Calculated properties

Crystal, Space group, System, Method, Result
trigonal In₃N₂P, No. 156, +3% [112̄0] uniaxial strain, DFT-r2SCAN, V/N 19 Å^3/atom
cubic Mg₆In₂N, No. 225, -, PET-OMAD-S (machine-learned potential), V/N 19 Å^3/atom
monoclinic Au₂HgSnTeSe₃, No. 8, -, DFT-r2SCAN, mean density of states in a window of roughly ±0.2 eV centred on E_F 0.064 states/eV per atom
rhombohedral Li₃CaRu₂Ga₆, No. 160, -, DFT-r2SCAN, mean density of states in a window of roughly ±0.4 eV centred on E_F 0.398 states/eV per atom; largest normal-mode wavenumber at the simulation cell's Brillouin-zone center 403.2 cm^-1; formation energy referenced to the R3̄m phases of Ca₂RuGa₃ and Li₂RuGa₃ 4.803 meV/atom